First-principles data

When an O atom (bonded to 2 In, 1 Ga and 1 Zn; 2.78 Å from the defect) at an O vacancy holding one H (charge +1; as H on metal; the missing O was bonded to 3 In and 1 Zn; nearest metals In at 2.1 Å, In at 2.1 Å, In at 2.5 Å, Zn at 2.7 Å and Ga at 3.1 Å) in a-InGaZnO4 (cooling rate 3 K/ps) is calculated with r²SCAN (remark: such values missed their lab check; a learned potential made the glass), the ¹⁷O quadrupole coupling constant (C_Q) is -1.84 MHz and the asymmetry parameter η of the electric field gradient tensor is 0.32.